1. Er10ZrCoNi7Bi11 (space group P1), (001) surface: r²SCAN (remark: on the first side of (001), C next to Co, H to Co and Er) CH$_{4}$ dissociation barrier relative to the adsorbed molecule at the r2SCAN level 0.18 eV, DFT-r2SCAN transition-state energy for bond cleavage in CH$_{4}$ -0.02 eV, r2SCAN energy of CH$_{4}$ fragments coadsorbed on neighboring sites -0.53 eV
2. (110)-oriented Cu$_{4}$LiTh surface (space group Cmmm, no. 65): r²SCAN (remark: on the ThCu side of (110), C next to Th, H to Cu and Th) CH$_{4}$ dissociation barrier relative to the adsorbed molecule at the r2SCAN level 0.70 eV, E$_{a}$(CH$_{4}$(g) dissociative adsorption, r2SCAN) 0.51 eV, DFT-r2SCAN transition-state energy for bond cleavage in CH$_{4}$ 0.51 eV
3. (100)-oriented Ba$_{2}$Bi$_{3}$Mg$_{2}$ surface (space group C2/m, no. 12): r²SCAN (remark: on (100), C next to Ba, H to Ba and Bi) CH$_{4}$ dissociation barrier relative to the adsorbed molecule at the r2SCAN level 1.85 eV, E$_{a}$(CH$_{4}$(g) dissociative adsorption, r2SCAN) 1.69 eV, DFT-r2SCAN transition-state energy for bond cleavage in CH$_{4}$ 1.69 eV
4. (11$\bar{2}$0)-oriented ordered InSe$_{0.75}$S$_{0.25}$ surface (space group P6$_{3}$mc, no. 186): r²SCAN (remark: on (11−20), C next to In, H to Se) CH$_{4}$ dissociation barrier relative to the adsorbed molecule at the r2SCAN level 1.54 eV, E$_{a}$(CH$_{4}$(g) dissociative adsorption, r2SCAN) 1.37 eV, r2SCAN energy of CH$_{4}$ fragments coadsorbed on neighboring sites 0.30 eV, DFT-r2SCAN transition-state energy for bond cleavage in CH$_{4}$ 1.37 eV
5. KW5ReAsTe7 (space group P1), (001) surface: r²SCAN (remark: on the K side of (001), next to Re) CH$_{4}$ dissociation barrier relative to the adsorbed molecule at the r2SCAN level 0.83 eV, E$_{a}$(CH$_{4}$(g) dissociative adsorption, r2SCAN) 0.71 eV, DFT-r2SCAN transition-state energy for bond cleavage in CH$_{4}$ 0.71 eV
6. (010)-oriented C$_{40}$Si$_{39}$Ti surface (space group Pm, no. 6): r²SCAN (remark: on the SiC side of (010), C nearest to Si, H to C) CH$_{4}$ dissociation barrier relative to the adsorbed molecule at the r2SCAN level 0.46 eV
7. (001)-oriented IrNbTa surface (space group Cmm2, no. 35): r²SCAN (remark: on the second side of (001), next to Nb) CH$_{4}$ dissociation barrier relative to the adsorbed molecule at the r2SCAN level 0.46 eV, E$_{a}$(CH$_{4}$(g) dissociative adsorption, r2SCAN) 0.19 eV, DFT-r2SCAN transition-state energy for bond cleavage in CH$_{4}$ 0.19 eV
8. (111)-oriented anti-bixbyite N$_{2}$Zn$_{3}$ surface: r²SCAN (remark: on (111), C next to Zn, H to N and Zn) CH$_{4}$ dissociation barrier relative to the adsorbed molecule at the r2SCAN level 0.96 eV, E$_{a}$(CH$_{4}$(g) dissociative adsorption, r2SCAN) 0.87 eV, DFT-r2SCAN transition-state energy for bond cleavage in CH$_{4}$ 0.87 eV
9. (110)-oriented ordered In$_{0.125}$Ga$_{0.875}$Sb surface (space group F$\bar{4}$3m, no. 216): r²SCAN (remark: on the InGa3Sb4 side of (110), C next to Ga, H to Ga and Sb) CH$_{4}$ dissociation barrier relative to the adsorbed molecule at the r2SCAN level 1.90 eV, E$_{a}$(CH$_{4}$(g) dissociative adsorption, r2SCAN) 1.82 eV, r2SCAN energy of CH$_{4}$ fragments coadsorbed on neighboring sites 0.80 eV, DFT-r2SCAN transition-state energy for bond cleavage in CH$_{4}$ 1.82 eV
10. (100)-oriented ordered BaHf$_{0.5}$Zr$_{0.5}$N$_{2}$ surface (space group I$\bar{4}$, no. 82): r²SCAN (remark: on (100), C next to Ba, H to Ba and N) CH$_{4}$ dissociation barrier relative to the adsorbed molecule at the r2SCAN level 0.47 eV, E$_{a}$(CH$_{4}$(g) dissociative adsorption, r2SCAN) 0.08 eV, DFT-r2SCAN transition-state energy for bond cleavage in CH$_{4}$ 0.08 eV
11. (110)-oriented Pd$_{13}$Te$_{3}$ surface (space group Fd$\bar{3}$m, no. 227): r²SCAN (remark: on the Pd4Te side of (110), next to Pd) CH$_{4}$ dissociation barrier relative to the adsorbed molecule at the r2SCAN level 0.79 eV, E$_{a}$(CH$_{4}$(g) dissociative adsorption, r2SCAN) 0.59 eV, r2SCAN energy of CH$_{4}$ fragments coadsorbed on neighboring sites 0.09 eV, DFT-r2SCAN transition-state energy for bond cleavage in CH$_{4}$ 0.59 eV
12. (001)-oriented Cd$_{4}$In$_{4}$IrLi$_{3}$Pd$_{4}$ surface (space group P4/mmm, no. 123): r²SCAN (remark: on the LiPd side of (001), next to Pd) CH$_{4}$ dissociation barrier relative to the adsorbed molecule at the r2SCAN level 1.60 eV, E$_{a}$(CH$_{4}$(g) dissociative adsorption, r2SCAN) 1.48 eV, DFT-r2SCAN transition-state energy for bond cleavage in CH$_{4}$ 1.48 eV
13. (001)-oriented Hf$_{2}$Sc$_{3}$Sn$_{3}$ surface (space group Cmcm, no. 63): r²SCAN (remark: on (001), next to Sc) CH$_{4}$ dissociation barrier relative to the adsorbed molecule at the r2SCAN level 0.77 eV, E$_{a}$(CH$_{4}$(g) dissociative adsorption, r2SCAN) 0.39 eV, DFT-r2SCAN transition-state energy for bond cleavage in CH$_{4}$ 0.39 eV